{"formula": "ZnMg4", "sg": "I4/m, no. 87", "xc": "DFT (r2SCAN)", "hyperbolic window width [eV]": 0.00, "mean imaginary part of the interband dielectric function from 800 to 2500 nm": 66}
{"formula": "Al2ZnNb", "sg": "P4/mmm, no. 123", "xc": "DFT (r2SCAN)", "hyperbolic window width [eV]": 0.00, "mean imaginary part of the interband dielectric function from 800 to 2500 nm": 20}